r2SCAN meta-GGA predicts that O vacancy near the amorphous La2O3/amorphous SiO2 interface (a-La2O3 side, 0.5 Å from interface 1, local coordination 2 La + 1 Si) (remark: one site in one model; not converged with the cell's size; the same calculation in HSE06 missed its lab check) has a (+1/0) charge transition level above the VBM of amorphous La2O3 of 1.59 eV.
dielectric-dependent range-separated hybrid r²SCAN predicts that 1T-HfSe2 (monolayer, free-standing), defect: Pd adatom (remark: depends on the cell's size; such values missed their lab check) has a transition level ε(2+/+) measured from the VBM of -0.06 eV, a transition level ε(2+/+) measured down from the CBM of 2.12 eV, an ε(+2/+1) − E_vac of -6.56 eV, a transition level ε(+/0) measured from the VBM of -0.01 eV, a transition level ε(+/0) measured down from the CBM of 2.06 eV and an ε(+1/0) − E_vac of -6.50 eV.
HSE06 hybrid DFT gives the oxygen-germanium pair (O(i)–Ge(Si)) in alpha-quartz SiO2 (lowest-energy structure taken separately for each charge) (remark: not checked against measurements) a formation energy relative to the unstrained crystal at -1.5% hydrostatic volume strain, charge -2, Fermi energy at the valence band edge of 113 meV, a formation energy relative to the unstrained crystal at +1.5% hydrostatic volume strain, charge -2, Fermi energy at the valence band edge of -114 meV, a change in defect formation energy at -2% biaxial strain in the (001) plane for charge state -2, with the Fermi level at the VBM of 403 meV, a change in defect formation energy at +2% biaxial strain in the (001) plane for charge state -2, with the Fermi level at the VBM of -418 meV, an E_form(ε = -1%) − E_form(ε = 0), uniaxial σ ∥ [100], q = -2, EF = EV, lowest-energy orientation of 83 meV and an E_form(ε = +1%) − E_form(ε = 0), uniaxial σ ∥ [100], q = -2, EF = EV, lowest-energy orientation of -132 meV.
HSE06 hybrid DFT predicts that the nitrogen-nitrogen pair (N(O)–N(O)) in MgO in Fm-3m (charge +2, spin 1, about D2h symmetry, nucleus: Mg with 4 O at 1.91 to 2.17 Å and 2 N at 2.01 to 2.03 Å, 2.01 Å from the atom with the most spin, mean of 2 alike) (remark: the isotropic part lacks core polarization) has a ²⁵Mg isotropic hyperfine coupling constant of 3.40 MHz and a ²⁵Mg axial hyperfine parameter b (A∥ = a + 2b) of -0.50 MHz.